DFT results

Q: What does PBEsol ΔSCF on r²SCAN+rVV10 geometries give for a surface Ru atom (bonded to H and 9 Ru, and to Al of the adsorbate; 1.2 Å below the adsorbate-free surface's top heavy atom) beside intact adsorbed AlHMe2 on Ru(0001)-(2×2) with 0.25 ML of O in hcp sites (coverage 0.99 per nm²) (remark: its lab check passed, but had no case like this; partly dissociated, with a bond stretched by over 18%; at best metastable, as a reacted form is lower)?
A: The core-level Ru 3d5/2 binding energy (from the Fermi level, calibrated to one measured line) is 279.67 eV and the core-level Ru 3d5/2 binding-energy shift (relative to the substrate's own line) is -0.32 eV.